{"formula": "aqueous conversion of [Sb(C2O4)(OH)2]⁻ (seesaw, singlet, ligand bound by 2 carboxyl O) to [Sb(C2O4)(OH)2(H2O)]⁻ (square pyramidal, singlet, ligand bound by 2 carboxyl O)", "case": "balanced by liquid water; ligand, in any protonation state: oxalate", "xc": "LC-ωPBE-D3(BJ)/SMD//B3LYP-D4 with no outer waters", "remark": "not checked against measurements", "standard Gibbs energy change at 25 °C [kJ/mol]": 17.9}
{"formula": "α-Al2O3", "sg": "R-3c", "case": "Se on O's site, net spin 0 μB at charge +6 and 1 μB at charge +5", "xc": "HSE06", "remark": "it has rearranged away from the named sites; an unsure charge correction; such barriers missed their lab check, and real ones can be far lower", "classical capture barrier from the configuration-coordinate curves (hole capture at charge +5) [eV]": 0.42, "Marcus capture barrier (hole capture at charge +5) [eV]": 0.41}
{"formula": "amorphous InGaZnO_x (In/Ga/Zn molar ratio 4/2/3)", "case": "O atom (bonded to 2 In and 2 Zn; 3.91 Å from the defect) at an O vacancy holding one H (charge -1; as H on metal; the missing O was bonded to 2 In and 2 Ga; nearest metals In at 1.5 Å, Zn at 1.7 Å, In at 2.3 Å, Ga at 2.8 Å and Ga at 3.7 Å)", "xc": "r2SCAN", "remark": "not checked against measurements; a learned potential made the glass; metals trap two of the electrons, and in HSE06 such forms are almost never as stable as charge +1; without the cell's charged background, about 0.2 eV higher per unit of positive charge; with the core hole its sign may differ", "initial-state O 1s binding-energy shift (relative to its element's mean in the defect-free film) [eV]": -0.63, "initial-state O 1s binding-energy shift (relative to the same atom without the defect) [eV]": 0.05}
{"formula": "amorphous InGaZnO4 (a-InGaZnO4)", "case": "In atom (bonded to 6 O; 3.44 Å from the defect) at interstitial H (charge +1; as a hydroxyl; nearest metals Zn at 2.5 Å, Ga at 2.5 Å, In at 2.6 Å, In at 3.4 Å and In at 3.4 Å)", "xc": "r2SCAN", "remark": "not checked against measurements; a learned potential made the glass; without the cell's charged background, about 0.2 eV higher per unit of positive charge; with the core hole its sign may differ", "initial-state In 1s binding-energy shift (relative to its element's mean in the defect-free film) [eV]": -0.46, "initial-state In 1s binding-energy shift (relative to the same atom without the defect) [eV]": 0.04}
{"formula": "polar Pca2₁ ZrO2 containing Mg on 3.12% of cation sites together with compensating O-site vacancies on 1.56% of O sites", "case": "film constrained in plane to the (001) net of the polar phase, biaxially strained by 0%, own lowest-energy orientation, alloy modeled by one Zr31MgO63 SQS", "xc": "PBEsol", "remark": "not checked against measurements", "shortest edge of the pseudocubic cell [Å]": 5.049, "middle edge of the pseudocubic cell [Å]": 5.081, "longest edge of the pseudocubic cell [Å]": 5.248}
{"formula": "solid W(C6H5O)6 (C6H5O has SMILES [O-]c1ccccc1)", "case": "molecular solid, P21/c, 4 f.u. per primitive cell", "xc": "PBE0-D4//rev-vdW-DF2", "remark": "the same calculation in rev-vdW-DF2 missed its lab check on differences between like compounds", "static sublimation energy (no vibrations) [kJ/mol]": 198.3, "sublimation enthalpy at 298 K (estimated as the static energy minus 2RT) [kJ/mol]": 193.3, "D4 dispersion part of the static sublimation energy [kJ/mol]": 225.8}
{"formula": "ordered Mg0.75Cd0.25Te", "sg": "P-43m", "case": "substitutional Mn impurity at the Cd site, alloy with ordered site occupancies", "xc": "HSE06", "remark": "this method missed its lab check", "only stable charge [e]": 0.00}
{"formula": "Co 4-mer on Si(111) with a complete CH3 termination of one CH3 on every top Si atom", "case": "putative global minimum, unreacted with the surface", "xc": "r²SCAN+rVV10", "remark": "this method missed its lab check; an atom lies within the surface; may include a change of the surface itself; includes the cost of raising sunken adatoms to the surface; rests on an intact structure that is metastable against reacting with the surface", "binding energy per atom against isolated adatoms (positive if bound) [eV]": -0.09, "energy to detach one atom as an isolated adatom [eV]": -0.74}
{"formula": "the reaction SiHN(CH3)2* → SiN(CH3)2* + H* on Si-terminated TaSi2(10-12)", "xc": "rev-vdW-DF2", "remark": "not checked against measurements", "reaction energy (each species adsorbed separately) [eV]": -0.08}
{"formula": "bare Rh(111)", "case": "surface Rh atom (bonded to 9 Rh, and to N of the adsorbate; 0.1 Å above the adsorbate-free surface's top heavy atom) beside intact adsorbed pyridine, coverage 1.01 per nm²", "xc": "RPBE ΔSCF on r²SCAN+rVV10 geometries", "remark": "its lab check passed, but had no case like this", "core-level Rh 3d5/2 binding energy (from the Fermi level, calibrated to one measured line) [eV]": 306.98, "core-level Rh 3d5/2 binding-energy shift (relative to the substrate's own line) [eV]": -0.24}
{"formula": "4H-SiC", "case": "defect pair of interstitial N and interstitial N, 4H polytype, charge -1, spin 1/2, about C1 symmetry, nucleus: Si with 4 C at 1.85 to 1.90 Å, 2.52 Å from the atom with the most spin", "xc": "HSE06", "remark": "this charge is never the stable one; the isotropic part lacks core polarization", "isotropic ²⁹Si hyperfine coupling a [MHz]": -127, "axial ²⁹Si hyperfine coupling b (A∥ = a + 2b) [MHz]": -11.8}
{"formula": "a free-standing (-101) film of 8 cation layers cut from monoclinic (P21/c) Hf0.5Zr0.5O2", "case": "Hf and Zr in alternate planes, with 3 HF taken up on each face per 35 Å² cell", "xc": "r²SCAN+rVV10", "remark": "not checked against measurements; sensitive to the arrangement of H; the k-mesh can miss a band edge", "electron affinity (from the bulk band edge, mean of both faces) [eV]": 3.79}
{"formula": "α-cristobalite SiO2(101) with 4.9 single silanols per nm²", "case": "etch step (*O)SiF3 + H2(g) → *OH + SiHF3(g) (H2 breaking the last Si-O back bond; once the site has reacted with 2 HF), 1.63 nm² cell", "xc": "r²SCAN+rVV10", "remark": "charges from the smooth valence density", "Bader charge of the reacting Si atom at the transition state [e]": 3.25, "Bader charge of the reacting O atom at the transition state [e]": -1.51}
{"formula": "wurtzite-type AlN with yttrium substituted on 33.3% of the cation sites", "case": "(0001) layer biaxially strained by -3%, one quasi-random Al32Y16N48 structure, one polar domain", "xc": "r²SCAN+rVV10", "remark": "not checked against measurements", "piezoelectric constant e33 [C/m²]": 1.34, "piezoelectric constant e31 [C/m²]": -0.96, "piezoelectric constant e15 [C/m²]": -0.79, "piezoelectric constant e31,f of a clamped film [C/m²]": -1.60}
{"formula": "reaction CoCp(CO)2* → Co(cyclo[CCHCHCHCH])(CO)2* + H* on Co(0001)", "xc": "harmonic transition-state theory on r²SCAN+rVV10//rev-vdW-DF2", "remark": "the same calculation in rev-vdW-DF2 missed its lab check on barriers; its magnetic state may differ from rev-vdW-DF2's; a lower path, on which other bonds change too, may exist", "log10 of the forward rate constant in s⁻¹ (200 °C)": 5.1, "log10 of the forward rate constant in s⁻¹ (300 °C)": 6.5, "log10 of the forward rate constant in s⁻¹ (400 °C)": 7.6, "log10 of the backward rate constant in s⁻¹ (300 °C, per site at unit coverages)": 4.8, "log10 of the reaction probability per collision from the gas (300 °C)": 0.0}
{"formula": "baddeleyite-type HfO2", "case": "substitutional W impurity at the Hf site, charge -1, spin 3/2, about C1 symmetry, nucleus: Hf with 7 O at 2.02 to 2.26 Å, 3.35 Å from the atom with the most spin", "xc": "HSE06", "net spin on the atom (in its Voronoi cell) [electrons]": 0.013, "net s spin on the atom (in its PAW sphere) [electrons]": 0.001, "net d spin on the atom (in its PAW sphere) [electrons]": 0.012}